First-principles data

r2SCAN run on CdTe (cadmium telluride), substitutional Cl impurity at the Te site next to a substitutional In impurity at the Cd site (Cl_{Te}–In_{Cd}), charge 0, atom: Cl with 3 Cd at 2.75 to 2.76 Å and 1 In at 3.31 Å, part of the defect finished: net Bader charge on Cl in the ground state = -0.70 e
r2SCAN on r2SCAN+rVV10 geometries run on bare monoclinic ZrO2(-111), Cl atom (bonded to Ta; Cl-Ta 2.32 Å) of intact adsorbed TaCl5, coverage 0.75 per nm² finished: net Bader charge of the chlorine atom in the ground state = -0.54 e, atoms-in-molecules (AIM) charge on Cl with the core vacancy present and its charge counted = 0.10 e, core-hole-induced increase in the adsorbate's Bader electron count (overestimates CT) = 0.25
r2SCAN on r2SCAN+rVV10 geometries run on pristine wurtzite ZnO(10-10), Cl atom (in ClMoO2; bonded to Mo, and to Zn of the surface) of reacted MoO2Cl2 (split into ClMoO2 (on O and Zn) and Cl (on Zn)), surface coverage 0.75 nm⁻² (remark: other products may be lower) finished: net Bader charge of the chlorine atom in the ground state = -0.59 e, atoms-in-molecules (AIM) charge on Cl with the core vacancy present and its charge counted = 0.07 e, core-hole-induced increase in the adsorbate's Bader electron count (overestimates CT) = 0.35
r2SCAN run on an extra Cl atom in amorphous W64B20N16, in one cell, at the most stable site, with nearby atoms W 2.43, W 2.43, W 2.44, W 2.54, N 2.72, N 2.76, W 2.84 Å away (remark: a most stable site has a host atom moved to another place, and a lower one may have been missed; a learned potential made the glass) finished: partial charge on chlorine from Bader analysis = -0.68 e, approximate partial volume of Cl = 16.0 Å^3, maximum host-atom displacement (W atom) = 2.32 Å
r2SCAN on r2SCAN+rVV10 geometries run on GaN(10-10), with one F on each top Ga and one H on each top N, Cl atom (in Cl2MoO2; bonded to Mo; one of 2 alike) of reacted MoO2Cl2 (turned into Cl2FMoO2 (with F from the slab, on F and Ga)), surface coverage 1.01 nm⁻² (remark: other products may be lower) finished: net Bader charge of the chlorine atom in the ground state = -0.52 e, atoms-in-molecules (AIM) charge on Cl with the core vacancy present and its charge counted = 0.10 e, core-hole-induced increase in the adsorbate's Bader electron count (overestimates CT) = 0.18, difference between the highest and lowest initial-state Cl 2p3/2 shifts of like atoms = 0.16 eV
r2SCAN run on 2H-WSe2 (space group P63/mmc), substitutional Cl impurity at the Se site next to a substitutional Ta impurity at the W site (Cl_{Se}–Ta_{W}), 2H polytype, at the measured lattice, charge 0, atom: Cl with 2 W at 2.47 Å and 1 Ta at 2.50 Å, part of the defect finished: net Bader charge on Cl in the ground state = -0.59 e
r2SCAN on r2SCAN+rVV10 geometries run on amino-functionalized (001) facet of monoclinic-phase HfO2, carrying 3.8 NH2 bridges and 3.8 OH bridges per nm², Cl atom (in ClMoO2; bonded to Mo) of the adsorbed product of the step N-H* + MoO2Cl2 → N-MoO2Cl* + HCl, surface coverage 0.95 nm⁻² (remark: the surface is metastable, as it has a lower form; the product may have lower forms) finished: net Bader charge of the chlorine atom in the ground state = -0.55 e, atoms-in-molecules (AIM) charge on Cl with the core vacancy present and its charge counted = 0.10 e, core-hole-induced increase in the adsorbate's Bader electron count (overestimates CT) = 0.29
r2SCAN on r2SCAN+rVV10 geometries run on bare Pt(111), Cl atom (bonded to 3 Pt of the surface; one of 2 alike) of the adsorbed product of the step TiCl3* → TiCl2* + Cl* (earlier: TiCl4 dissociates at its bond to Cl), coverage 0.94 per nm² (remark: the program warned about the relaxation's electronic state; the product may have lower forms) finished: net Bader charge of the chlorine atom in the ground state = -0.30 e, atoms-in-molecules (AIM) charge on Cl with the core vacancy present and its charge counted = 0.04 e, core-hole-induced increase in the adsorbate's Bader electron count (overestimates CT) = 0.70
r2SCAN on r2SCAN+rVV10 geometries run on α-cristobalite SiO2(101) with 4.9 single silanols per nm², Cl atom (bonded to 2 Ga) of intact adsorbed Ga2Cl6, coverage 0.61 per nm² (remark: partly dissociated, with a bond stretched by over 18%) finished: net Bader charge of the chlorine atom in the ground state = -0.56 e, atoms-in-molecules (AIM) charge on Cl with the core vacancy present and its charge counted = 0.07 e, core-hole-induced increase in the adsorbate's Bader electron count (overestimates CT) = 0.08
r2SCAN on r2SCAN+rVV10 geometries run on bare h-La2O3(0001), Cl atom (bonded to 2 La of the surface) of reacted SiH2Cl2 (split into ClH2Si (on La and O) and Cl (on La)), surface coverage 0.83 nm⁻² (remark: other products may be lower; a little less sure, as it converged slowly) finished: atoms-in-molecules (AIM) charge on Cl with the core vacancy present and its charge counted = 0.00 e, core-hole-induced increase in the adsorbate's Bader electron count (overestimates CT) = 0.18
r2SCAN on r2SCAN+rVV10 geometries run on Si(111) with a full monolayer of F, one bound to each top Si atom, Cl atom (in Cl3Zr; bonded to Zr; one of 3 alike) of reacted ZrCl4 (split into Cl3FZr (with F from the slab, on F) and Cl (on Si)), surface coverage 0.87 nm⁻² (remark: an idealized termination; other products may be lower) finished: net Bader charge of the chlorine atom in the ground state = -0.57 e, atoms-in-molecules (AIM) charge on Cl with the core vacancy present and its charge counted = 0.12 e, core-hole-induced increase in the adsorbate's Bader electron count (overestimates CT) = 0.14
r2SCAN on r2SCAN+rVV10 geometries run on α-Al2O3(0001) after hydroxylation, with 5.1 OH/nm² in terminal and 5.1 OH/nm² in bridging positions, Cl atom (bonded to Al of the surface) of reacted BCl3 (split into BCl2 (on O) and Cl (on Al)), surface coverage 0.73 nm⁻² (remark: other products may be lower) finished: net Bader charge of the chlorine atom in the ground state = -0.81 e, atoms-in-molecules (AIM) charge on Cl with the core vacancy present and its charge counted = 0.04 e, core-hole-induced increase in the adsorbate's Bader electron count (overestimates CT) = 0.13
r2SCAN on r2SCAN+rVV10 geometries run on bare Ti(0001), Cl atom (bonded to 3 Ti of the surface; one of 2 alike) of reacted HfCl4 (split into Cl2Hf (on Ti) and 2 × Cl (on Ti)), coverage 0.84 per nm² (remark: other products may be lower) finished: net Bader charge of the chlorine atom in the ground state = -0.78 e, atoms-in-molecules (AIM) charge on Cl with the core vacancy present and its charge counted = -0.17 e, core-hole-induced increase in the adsorbate's Bader electron count (overestimates CT) = 0.46
r2SCAN on r2SCAN+rVV10 geometries run on bare CoSi2(111), ending in a Si-Co-Si trilayer, Cl atom (in Cl3Nb; bonded to Nb) of reacted NbCl5 (split into Cl3Nb (on Co and Si) and 2 × Cl (on Si)), coverage 0.91 per nm² (remark: other products may be lower) finished: net Bader charge of the chlorine atom in the ground state = -0.54 e, atoms-in-molecules (AIM) charge on Cl with the core vacancy present and its charge counted = 0.03 e, core-hole-induced increase in the adsorbate's Bader electron count (overestimates CT) = 0.79
r2SCAN on r2SCAN+rVV10 geometries run on F/AlN(0001) at θ = 0.75 F per surface Al, Cl atom (bonded to Al, and to Al of the surface) of intact adsorbed AlMe2Cl, surface coverage 1.00 nm⁻² (remark: the slab has an unscreened polarization field; at best metastable, as a reacted form is lower; a bond of the surface opens) finished: net Bader charge of the chlorine atom in the ground state = -0.81 e, atoms-in-molecules (AIM) charge on Cl with the core vacancy present and its charge counted = -0.04 e, core-hole-induced increase in the adsorbate's Bader electron count (overestimates CT) = 0.16
r2SCAN on r2SCAN+rVV10 geometries run on clean β-Ga2O3(010) slab, Cl atom (bonded to 2 Ga of the surface) of reacted SiHCl3 (split into Cl2HSi (on Ga and O) and Cl (on Ga)), surface coverage 0.73 nm⁻² (remark: the surface is metastable, as it has a lower form; other products may be lower) finished: net Bader charge of the chlorine atom in the ground state = -0.56 e, atoms-in-molecules (AIM) charge on Cl with the core vacancy present and its charge counted = 0.09 e, core-hole-induced increase in the adsorbate's Bader electron count (overestimates CT) = 0.32